triiron aluminide (Fe3Al) (I4/mmm), (100)-oriented surface, 6.0 Å film by DFT-HSE06 (remark: doubtful: it includes the strain energy of another functional's geometry) => γ_surf 1.85 J/m2
VWCr2 (Fm-3m), neutral Cr vacancy, 32-atom cell by DFT-PBEsol => electronic density of states near the Fermi level (within about 0.4 eV) 0.716 states/eV per atom